First-principles data

We ran transition-state theory on ωB97M-V//r2SCAN+rVV10 on the reaction OH* + aniline → NHPh* + H2O (surface group's replacement) on α-Al<sub>2</sub>O<sub>3</sub>(0001), hydroxylated, 15.3 bridging OH groups/nm² (periodic surface cell, 1.37 nm²) (remark: not checked against measurements; a higher saddle may lie on the way; a lower path may exist; the product isn't quite the equation's; the products lie above the transition state) and found that its log₁₀ of the first-order rate constant for reaction from the adsorbed state, in s⁻¹, at 100 °C is -25.4, its log₁₀ of the first-order rate constant for reaction from the adsorbed state, in s⁻¹, at 200 °C is -17.2, its log₁₀ of the first-order rate constant for reaction from the adsorbed state, in s⁻¹, at 300 °C is -11.9 and its log₁₀ of the first-order rate constant for reaction from the adsorbed state, in s⁻¹, at 400 °C is -8.1.

When the reaction O-Sn(NMe2)3* + H2O → O-Sn(NMe2)2(OH)* + HNMe2 (co-reactant's ligand exchange; following O-H* + Sn(NMe2)4 → O-Sn(NMe2)3* + HNMe2; the grafted Sn is bonded to one O and one OH of the surface) on hydroxylated rutile SnO2(110), with 4.7 terminal OH and 4.7 bridging OH per nm² (1.29 nm² cell) is calculated with transition-state theory on HSE06-D3(BJ)//r2SCAN+rVV10 (remark: r2SCAN+rVV10 missed its lab check on barriers; a barrierless path may exist; a lower path may exist; sensitive to the slab's thickness), the log₁₀ of the first-order rate constant for reaction from the adsorbed state, in s⁻¹, at 300 °C is 4.9 and the log₁₀ of the first-order rate constant for reaction from the adsorbed state, in s⁻¹, at 400 °C is 6.2.

We ran transition-state theory on rev-vdW-DF2//r2SCAN+rVV10 on the reaction N-H* + Si2Cl6 → N-Si(SiCl3)Cl2* + HCl (first ligand exchange; SiCl3 = trichlorosilyl) on α-cristobalite SiO<sub>2</sub>(101) at a coverage of 4.9 NH<sub>2</sub> nm⁻² (periodic surface cell, 1.63 nm²) (remark: r2SCAN+rVV10 missed its lab check on barriers; a higher saddle may lie on the way; the products lie above the transition state; the surface is metastable, as it has a lower form) and found that its log₁₀ of the first-order rate constant for reaction from the adsorbed state, in s⁻¹, at 400 °C is 10.8.

We ran transition-state theory on ωB97M-V//r2SCAN+rVV10 on the reaction N-H* + Si(nPr)(OMe)3 → N-Si(nPr)(OMe)2* + MeOH (first ligand exchange) on β-Si<sub>3</sub>N<sub>4</sub>(0001) terminated with 6.0 NH<sub>2</sub> and 6.0 NH groups per nm² (periodic surface cell, 1.50 nm²) (remark: r2SCAN+rVV10 missed its lab check on barriers; a higher saddle may lie on the way) and found that its log₁₀ of the first-order rate constant for reaction from the adsorbed state, in s⁻¹, at 100 °C is -3.1, its log₁₀ of the first-order rate constant for reaction from the adsorbed state, in s⁻¹, at 200 °C is 0.0, its log₁₀ of the first-order rate constant for reaction from the adsorbed state, in s⁻¹, at 300 °C is 2.1 and its log₁₀ of the first-order rate constant for reaction from the adsorbed state, in s⁻¹, at 400 °C is 3.5.